First-principles data

Within LDA, ordered WSe1.5Te0.5 (No. 156) (under biaxial strain of +3% in the (0001) plane, other dimensions fixed) is found to have an E(ε) − E(0) of 24.63 meV atom⁻¹ and an average in-plane normal stress (+ tensile, − compressive) of 6.064 GPa.

ordered Si0.5Ge0.5 (No. 58) was studied in r2SCAN, where its calculated bandgap equals 0.57 eV. In experiments on Si0.5Ge0.5 (alloy, amorphous), the optical gap is 1.45 eV (film, hydrogenated a-Si,Ge:H, about 50 at.% Ge, glow discharge, Tauc plot).

TiSi3C4 (No. 38) (+2% (001) biaxial strain) was studied in M08-SO, where its calculated minimum direct band gap equals 5.066 eV.

Within CAM-B3LYP, potassium calcium tantalum oxide (KCa2TaO5) (No. 71) is found to have a calculated minimum direct band gap of 8.125 eV, a Hill-averaged shear modulus GH of 62.99 GPa, a Hill Young's modulus EH of 161.2 GPa, a VRH Poisson's ratio of 0.280, a longitudinal wave speed cL in a polycrystal of 6.505 km s⁻¹ and a shear sound speed (polycrystalline) of 3.597 km s⁻¹.

Within PBEsol, cesium magnesium arsenide (CsMg4As3) (No. 123) (remark: doubtful: two programs disagree under PBEsol) is found to have a lattice thermal conductivity in the c direction at 300 K of 0.655 W/m·K.

Within r2SCAN, bismuth oxide (Bi4O7) (No. 2) (-3% (100) biaxial strain) is found to have an E(ε) − E(0) of 16.56 meV atom⁻¹ and an average in-plane normal stress (+ tensile, − compressive) of -5.959 GPa.

intermetallic LaYPd2 (No. 123) (lattice parameters set to LaYAg2 values) was studied in PBEsol, where its ab-plane ρ × λ equals 9.963 10⁻¹⁶ Ω m² and its c-axis resistivity–mean free path product equals 11.19 10⁻¹⁶ Ω m².

Within HSE06, intermetallic IrNiSn4 (No. 166) (remark: without LO-TO splitting) is found to have a highest optical phonon frequency at Γ of 183 cm-1.

Sr2SbBr (No. 166) was studied in PET-OMAD-S (machine-learned potential), where its wavenumber of the lowest-lying optical phonon at the Brillouin zone centre (negative if imaginary) equals 58.62 cm-1.

Within PBEsol, TiAg (P4/mmm) is found to have a DOS near EF (about ±0.4 eV) of 1.190 states/eV per atom and a frequency of the highest optical mode at Γ in the computed cell of 261.4 cm-1.

CaMn2P2 (P-3m1) (+1.5% uniaxial strain along [0001]) was studied in r2SCAN+SOC, where its magnetization M equals 1.24 Bohr magnetons per atom.

NiRh4Al5 (P4/m) was studied in r2SCAN, where its ΔHf equals -1.05 eV atom⁻¹.

Al2S2ClBr (No. 8) was studied in HSE06+D3, where its wavenumber of the lowest-lying optical phonon at the Brillouin zone centre (negative if imaginary) equals 51.46 cm-1.

Within LDA (VWN), mercury bismuth phosphide (HgBiP) (No. 156) is found to have a DOS near EF (about ±0.2 eV) of 0.318 states/eV per atom.

Within DD-r2SCANH, Rb2NaAsF6 (No. 225) is found to have a calculated bandgap of 8.48 eV.

Within rMGGAC, MgZn5S2Te4 (No. 8) is found to have an electron effective mass m* of 0.21 m_e.